Calculated properties

| Crystal | Symmetry | System | Functional | Remark | Result |
|---|---|---|---|---|---|
| Ni2Cu3Ag4 | C2/m | - | DFT-PBEsol | - | near-Fermi-level density of states (DOS, window half-width ≈ 0.4 eV) 0.592 states/eV per atom; energy of mixing ΔE_mix (reference states: Ag4Cu5 and Ag4Ni5, both in space group C2/m) 8.396 meV/atom |
| Ti2ZrN3 | P-3m1 | neutral N-site vacancy (VN) (site 2 of 4), 48-atom cell | SOGGA11 | - | near-Fermi-level density of states (DOS, window half-width ≈ 0.4 eV) 0.397 states/eV per atom |
| HfAg2BaSe4 | I222 | - | sX-LDA | - | calculated min. direct gap 1.819 eV |
| AuTa4SiC2 | P-6m2 | Cd dopant on an Au site (CdAu), 1 in 4 | MACE-MPA-0 (machine-learned potential) | - | substitution energy E_sub 0.47 eV |
| Pd6SiSb2 | P-62m | - | DFT-r2SCAN | - | near-Fermi-level density of states (DOS, window half-width ≈ 0.2 eV) 0.396 states/eV per atom |
| TiHf5CN5 | Pm | neutral antisite C on the N sublattice (CN) (site 4 of 5), 24-atom cell | DFT-r2SCAN | - | average nearest-neighbor outward relaxation at the defect site -0.028 angstrom; largest displacement of a host atom 0.061 angstrom |
| Ir4La8Ba | P-1 | neutral interstitial N atom (N_i), 26-atom cell | DFT-r2SCAN | - | near-Fermi-level density of states (DOS, window half-width ≈ 0.4 eV) 0.768 states/eV per atom |
| SnIr2U2 | P4/mbm | - | PBEsol+SOC | doubtful | net magnetization 0.20 μB per atom |
| HfLaP2 | R-3m | neutral antisite Hf on the La sublattice (HfLa), 28-atom cell | DFT-HSE06 | - | near-Fermi-level density of states (DOS, window half-width ≈ 0.4 eV) 0.301 states/eV per atom |
| Ti5GaSb2 | I4/mcm | neutral Sb vacancy, 32-atom cell | DFT-r2SCAN | - | average nearest-neighbor outward relaxation at the defect site -0.211 angstrom; largest displacement of a host atom 1.228 angstrom |
| Al2Co3Nb | P4/mmm | - | DFT-HSE06 | - | near-Fermi-level density of states (DOS, window half-width ≈ 0.2 eV) 0.347 states/eV per atom |
| PtRu6Nb5 | Immm | (001) face, 12.7 Å film | DFT-HSE06 | - | calculated VBM–CBM gap 0.00 eV |
| inverse Heusler GaNiFe2 | - | (110) face, 4.0 Å film | PBEsol+DMFT | - | largest persistent d-electron local moment in the paramagnet 2.549 Bohr magnetons; maximum instantaneous local moment of a d shell 2.757 Bohr magnetons |
| CrTl2NaCl6 | P-3m1 | (10-10) face, 17.9 Å film | PBEsol+DMFT | - | largest persistent d-electron local moment in the paramagnet 3.053 Bohr magnetons; maximum instantaneous local moment of a d shell 3.213 Bohr magnetons |
| Pd6Au5Al | Immm | (001) surface, 12.4 Å film | DFT-r2SCAN | - | near-Fermi-level density of states (DOS, window half-width ≈ 0.2 eV) 0.346 states/eV per atom |
| Zr4TiNbN6 | P3m1 | - | DFT-r2SCAN | - | a 3.183 angstrom; c 15.60 angstrom |
| In4AuAg3Nb4 | Imm2 | - | PET-OMat-S (machine-learned potential) | - | E_f 0.14 eV atom⁻¹ |
| SnZr4C2Sb | P-6m2 | (11-20) face, 8.4 Å film | r²SCAN+SOC | - | E_surf 1.77 J m-2 |
| NbZr3C2N2 | P-6m2 | - | optB88-vdW | - | near-Fermi-level density of states (DOS, window half-width ≈ 0.4 eV) 0.312 states/eV per atom |
| Fe5Si3 | P63/mcm | Sb dopant on a Fe site (SbFe) (15-fold site), 1 in 20 | vdW-DF2 | - | near-Fermi-level density of states (DOS, window half-width ≈ 0.4 eV) 0.781 states/eV per atom; near-EF spin polarization -42.45 %; maximum local spin moment 1.918 Bohr magnetons |
| Ni2La2GeSi | P-6m2 | - | DFT-PBEsol | - | bulk modulus K 97 GPa |
| CuInTe2 (copper indium ditelluride) | Pmn21 | (100) face, 11.0 Å film | DFT-PBEsol | - | ionization potential 4.62 eV |
| AgPt4 | R-3m | (10-11) face, 4.8 Å film | BEEF-vdW | doubtful: it includes the strain energy of another functional's geometry | E_surf 1.59 J m-2 |
| Sn3Be4Li8Ge | P-43m | - | DFT-HSE06 | - | energy of mixing ΔE_mix (reference states: Li2BeSn and Li2BeGe, both in space group F-43m) 8.986 meV/atom |
| BiSr8Sb5 | I-4 | - | HSE12s | - | near-Fermi-level density of states (DOS, window half-width ≈ 0.4 eV) 0.672 states/eV per atom |
| CrCo5 | Cm | (010) surface, 6.2 Å film | vdW-DF2 | doubtful: the cells may be in different spin or electronic states, so their differences needn't come from the stated change | work function 4.83 eV |
| AuCoRh2La6 | R3 | - | DFT-r2SCAN | - | a 7.176 angstrom; c 19.94 angstrom |
| Al4NiCu3Rh4 | Amm2 | - | vdW-DF | doubtful: it includes the strain energy of another functional's geometry | energy of mixing ΔE_mix (reference states: RhCuAl and RhNiAl, both in space group Fmmm) 12.39 meV/atom |
| Ag3In2Sn2 | C2/m | (001) surface, 9.6 Å film | rev-vdW-DF2 | - | calculated VBM–CBM gap 0.00 eV |
| Sc4Ge3 | I-43d | In dopant on a Ge site (InGe), 1 in 12 | DFT (LDA) | doubtful: the average over energy may be far from the value at the Fermi level itself, and can even change the other way | near-Fermi-level density of states (DOS, window half-width ≈ 0.4 eV) 0.501 states/eV per atom |
| ZrHf3S7Se | P3m1 | P dopant on a S site (PS) (site 1 of 7), 1 in 28 | HSE06+D3(BJ) | - | calculated maximum bandgap in the neighbourhood of the Fermi energy 1.243 eV; calculated energy gap between occupied and unoccupied states 0.000 eV |
| NiHfSi2 | P4/nmm | - | DFT-PBEsol | - | near-Fermi-level density of states (DOS, window half-width ≈ 0.2 eV) 0.578 states/eV per atom; GH 94.49 GPa; E_VRH 234.2 GPa; single-crystal elastic constant C11 258.8 GPa; single-crystal elastic constant C12 100.3 GPa; single-crystal elastic constant C13 107.2 GPa |